C (carbon), F substitutional in a sheet, 1 in 32 / DFT (PBE) / total spin magnetic moment of the cell 1 μ_B / maximum local spin moment 0.127 μ_B
Pb2CO3Br2 (space group P4/mbm), Te substituting for Br (13-fold site), 1 in 8 / DFT-LDA (remark: doubtful: the moment doesn't fit the electron count, so bands are partly filled on this k-mesh) / total spin magnetic moment of the cell 0.753 μ_B / maximum local spin moment 0.214 μ_B